Calculated properties

monoclinic K$_{11}$Bi$_{5}$O$_{12}$ (space group Cm, monoclinic)
functional: r2SCAN+rVV10
highest nuclear quadrupole resonance frequency of ²⁰⁹Bi: 425.5 MHz